Crystal; System; Theory; Remark; Ga 1s binding energy shift in the initial-state approximation, relative to the Ga mean in the pristine film [eV]; Ga 1s binding energy shift in the initial-state approximation, relative to the same atom without the defect [eV]
amorphous InGaZnO₄ (a-InGaZnO₄); "Ga atom (bonded to 4 O; 2.24 Å from the defect) at an O vacancy holding one H (charge +1; as H on metal; the missing O was bonded to 3 In and 1 Ga; nearest metals In at 2.1 Å, In at 2.2 Å, Ga at 2.3 Å, In at 2.3 Å and Ga at 3.3 Å)"; r2SCAN; "not checked against measurements; a learned potential made the glass; without the cell's charged background, about 0.2 eV higher per unit of positive charge; with the core hole its sign may differ"; 0.62; 0.30
amorphous In-Ga-Zn oxide (In:Ga:Zn = 1:3:2); "Ga atom (bonded to 4 O; 3.15 Å from the defect) at an O vacancy holding two H (charge 0; as two H on metals; the missing O was bonded to 2 Ga and 1 Zn; nearest metals Ga at 1.9 Å, Ga at 2.0 Å, Zn at 2.2 Å, Ga at 3.1 Å and Ga at 3.2 Å)"; r2SCAN; "not checked against measurements; a learned potential made the glass; with the core hole its sign may differ"; 0.13; -0.04
In-Ga-Zn oxide (amorphous, 5:1:6 metal atomic ratio); "Ga atom (bonded to 4 O; 3.17 Å from the defect) at an O vacancy (charge +2; the missing O was bonded to 2 In and 2 Zn; nearest metals Zn at 1.9 Å, In at 2.2 Å, In at 2.3 Å, Zn at 2.6 Å and Ga at 3.2 Å)"; r2SCAN; "not checked against measurements; a learned potential made the glass; without the cell's charged background, about 0.2 eV higher per unit of positive charge; with the core hole its sign may differ"; 0.10; 0.06
amorphous In-Ga-Zn oxide (In:Ga:Zn = 2:2:1); "Ga atom (bonded to 4 O; 3.66 Å from the defect) at interstitial H (charge -1; as H on metal; nearest metals Zn at 1.7 Å, Ga at 1.7 Å, Ga at 3.1 Å, Ga at 3.4 Å and Zn at 3.5 Å)"; r2SCAN; "not checked against measurements; a learned potential made the glass; usually not the lowest form at this charge; without the cell's charged background, about 0.2 eV higher per unit of positive charge; with the core hole its sign may differ"; -0.03; -0.07
amorphous Ga₂O₃ (a-Ga₂O₃); "Ga atom (bonded to 4 O; 3.45 Å from the defect) at an O vacancy holding one H (charge -1; as H on metal; the missing O was bonded to 3 Ga; nearest metals Ga at 1.1 Å, Ga at 1.6 Å, Ga at 2.5 Å, Ga at 3.1 Å and Ga at 3.4 Å)"; r2SCAN; "not checked against measurements; a learned potential made the glass; metals trap two of the electrons, and in HSE06 such forms are almost never as stable as charge +1; without the cell's charged background, about 0.2 eV higher per unit of positive charge; with the core hole its sign may differ"; -0.24; -0.14
In-Ga-Zn oxide (amorphous, 4:2:3 metal atomic ratio); "Ga atom (bonded to 4 O; to 5 O without the defect; 2.19 Å from the defect) at an O vacancy holding two H (charge +2; as one H on metal and a hydroxyl; the missing O was bonded to 2 In and 2 Ga; nearest metals Ga at 1.8 Å, Ga at 2.2 Å, In at 2.4 Å, In at 2.5 Å and Zn at 3.5 Å)"; r2SCAN; "not checked against measurements; a learned potential made the glass; without the cell's charged background, about 0.2 eV higher per unit of positive charge; with the core hole its sign may differ"; 0.68; 0.41
indium gallium oxide (amorphous, 1 In per 2 Ga); "Ga atom (bonded to 4 O; to 6 O without the defect; 2.32 Å from the defect) at an O vacancy (charge 0; the missing O was bonded to 4 Ga; nearest metals Ga at 1.8 Å, Ga at 2.1 Å, Ga at 2.3 Å, Ga at 2.3 Å and Ga at 3.2 Å)"; r2SCAN; "not checked against measurements; a learned potential made the glass; with the core hole its sign may differ"; 0.32; 0.44
gallium zinc oxide (amorphous, 1 Ga per 2 Zn); "Ga atom (bonded to 4 O; 3.62 Å from the defect) at an O vacancy holding one H (charge +1; as H on metal; the missing O was bonded to 2 Ga and 2 Zn; nearest metals Ga at 1.7 Å, Zn at 2.5 Å, Zn at 2.7 Å, Zn at 3.4 Å and Ga at 3.6 Å)"; r2SCAN; "not checked against measurements; a learned potential made the glass; includes a lasting rearrangement of the glass; without the cell's charged background, about 0.2 eV higher per unit of positive charge; with the core hole its sign may differ"; -0.29; -0.39
In-Ga-Zn oxide (amorphous, 1:4:1 metal atomic ratio); "Ga atom (bonded to 5 O; 3.97 Å from the defect) at an O vacancy holding two H (charge 0; as two H on metals; the missing O was bonded to 1 In and 2 Ga; nearest metals Ga at 2.1 Å, Ga at 2.4 Å, In at 2.5 Å, Ga at 2.9 Å and Ga at 3.3 Å)"; r2SCAN; "not checked against measurements; a learned potential made the glass; with the core hole its sign may differ"; -0.16; -0.01
amorphous Ga-Zn oxide (Ga:Zn = 1:5); "Ga atom (bonded to 4 O; 3.27 Å from the defect) at interstitial H (charge -1; as H on metal; nearest metals Zn at 1.6 Å, Zn at 1.8 Å, Zn at 2.6 Å, Ga at 2.9 Å and Zn at 3.2 Å)"; r2SCAN; "not checked against measurements; a learned potential made the glass; usually not the lowest form at this charge; without the cell's charged background, about 0.2 eV higher per unit of positive charge; with the core hole its sign may differ"; 0.26; 0.00
In-Ga-Zn oxide (amorphous, 1:2:1 metal atomic ratio); "Ga atom (bonded to 4 O; 2.79 Å from the defect) at interstitial H (charge -1; as H on metal; nearest metals Ga at 1.6 Å, Ga at 2.4 Å, Ga at 2.7 Å, Ga at 2.8 Å and Zn at 3.4 Å)"; r2SCAN; "not checked against measurements; a learned potential made the glass; usually not the lowest form at this charge; without the cell's charged background, about 0.2 eV higher per unit of positive charge; with the core hole its sign may differ"; -0.04; -0.04
In-Ga-Zn oxide (amorphous, 1:3:6 metal atomic ratio); "Ga atom (neighbours O at 1.85, 1.86 and 1.91 Å; H at 1.54 Å; nearest metal Zn at 3.01 Å; 1.54 Å from the defect) at an O vacancy holding one H (charge -1; as H on metal; the missing O was bonded to 1 In, 1 Ga and 1 Zn; nearest metals Ga at 2.1 Å, Zn at 2.3 Å, Zn at 3.1 Å, In at 3.4 Å and Zn at 3.5 Å)"; r2SCAN; "not checked against measurements; a learned potential made the glass; it may ionize in a larger cell; metals trap two of the electrons, and in HSE06 such forms are almost never as stable as charge +1; without the cell's charged background, about 0.2 eV higher per unit of positive charge; with the core hole its sign may differ"; 0.00; -0.28
In-Ga-Zn oxide (amorphous, 2:3:1 metal atomic ratio); "Ga atom (with a share of the trapped electrons; neighbours O at 1.95, 1.98 and 2.02 Å; nearest metal In at 2.84 Å; 4.28 Å from the defect) at an O vacancy holding one H (charge -1; as H on metal; the missing O was bonded to 1 In and 2 Ga; nearest metals Ga at 1.6 Å, Ga at 2.2 Å, In at 2.5 Å, Ga at 2.7 Å and Ga at 3.5 Å)"; r2SCAN; "not checked against measurements; a learned potential made the glass; it may ionize in a larger cell; metals trap two of the electrons, and in HSE06 such forms are almost never as stable as charge +1; without the cell's charged background, about 0.2 eV higher per unit of positive charge; with the core hole its sign may differ"; 0.12; -0.12
amorphous In-Ga-Zn oxide (In:Ga:Zn = 5:1:3); "Ga atom (bonded to 4 O; 3.51 Å from the defect) at interstitial H (charge -1; as H on metal; nearest metals Zn at 1.7 Å, Ga at 1.7 Å, Zn at 2.8 Å, Zn at 2.9 Å and Ga at 3.1 Å)"; r2SCAN; "not checked against measurements; a learned potential made the glass; usually not the lowest form at this charge; includes a lasting rearrangement of the glass; without the cell's charged background, about 0.2 eV higher per unit of positive charge; with the core hole its sign may differ"; -0.10; -0.06
amorphous Ga-Zn oxide (Ga:Zn = 2:1); "Ga atom (bonded to 4 O; 3.96 Å from the defect) at interstitial H (charge +1; as a hydroxyl; nearest metals Ga at 2.4 Å, Zn at 2.5 Å, Ga at 2.7 Å, Ga at 2.8 Å and Zn at 2.8 Å)"; r2SCAN; "not checked against measurements; a learned potential made the glass; without the cell's charged background, about 0.2 eV higher per unit of positive charge; with the core hole its sign may differ"; 0.28; 0.13
indium gallium oxide (amorphous, 3 In per 1 Ga); "Ga atom (bonded to 4 O; 2.49 Å from the defect) at interstitial H (charge +1; as a hydroxyl; nearest metals Ga at 2.4 Å, In at 2.5 Å, Ga at 2.5 Å, In at 2.5 Å and In at 2.6 Å)"; r2SCAN; "not checked against measurements; a learned potential made the glass; the structure isn't a minimum in HSE06; without the cell's charged background, about 0.2 eV higher per unit of positive charge; with the core hole its sign may differ"; -0.07; 0.14
amorphous In-Ga oxide (In:Ga = 1:1); "Ga atom (bonded to 4 O; 2.74 Å from the defect) at interstitial H (charge +1; as a hydroxyl; nearest metals Ga at 2.5 Å, Ga at 2.7 Å, In at 2.7 Å, In at 2.7 Å and Ga at 2.8 Å)"; r2SCAN; "not checked against measurements; a learned potential made the glass; without the cell's charged background, about 0.2 eV higher per unit of positive charge; with the core hole its sign may differ"; 0.24; 0.09
gallium zinc oxide (amorphous, 5 Ga per 1 Zn); "Ga atom (bonded to 4 O; 3.75 Å from the defect) at an O vacancy holding two H (charge +2; as one H on metal and a hydroxyl; the missing O was bonded to 3 Ga; nearest metals Ga at 1.8 Å, Ga at 1.9 Å, Ga at 2.2 Å, Ga at 3.4 Å and Ga at 3.7 Å)"; r2SCAN; "not checked against measurements; a learned potential made the glass; without the cell's charged background, about 0.2 eV higher per unit of positive charge; with the core hole its sign may differ"; 0.51; 0.17
amorphous In-Ga oxide (In:Ga = 2:1); "Ga atom (neighbours O at 1.83, 1.83, 1.85 and 1.89 Å; nearest metal Ga at 3.06 Å; 2.13 Å from the defect) at an O vacancy (charge +2; the missing O was bonded to 3 In and 1 Ga; nearest metals In at 2.1 Å, Ga at 2.1 Å, In at 2.4 Å, In at 2.7 Å and Ga at 3.1 Å)"; r2SCAN; "not checked against measurements; a learned potential made the glass; without the cell's charged background, about 0.2 eV higher per unit of positive charge; with the core hole its sign may differ"; 0.51; 0.59
amorphous In-Ga-Zn oxide (In:Ga:Zn = 1:1:2); "Ga atom (bonded to 4 O and 1 H; to 4 O without the defect; 1.78 Å from the defect) at an O vacancy holding one H (charge -1; as H on metal; the missing O was bonded to 2 Ga and 1 Zn; nearest metals In at 1.8 Å, Zn at 2.1 Å, Ga at 2.7 Å, In at 3.0 Å and Ga at 3.1 Å)"; r2SCAN; "not checked against measurements; a learned potential made the glass; it may ionize in a larger cell; metals trap two of the electrons, and in HSE06 such forms are almost never as stable as charge +1; without the cell's charged background, about 0.2 eV higher per unit of positive charge; with the core hole its sign may differ"; 0.30; 0.11